Computed values

HISS run on AlGe2Pd7(100) slab (#139), 6.0-Å-thick slab finished: computed band gap = 0.00 eV
PBEsol+DMFT run on RuCo2Cu4Au2 (Immm) finished: computed band gap = 0.00 eV
r²SCAN0 run on ordered Hg0.2Zn0.8S0.2Te0.8 (#8) finished: computed band gap = 1.48 eV
PBEsol+DMFT run on Fe4MnNi5(110) slab (#83), 3.9-Å-thick slab finished: computed band gap = 0.00 eV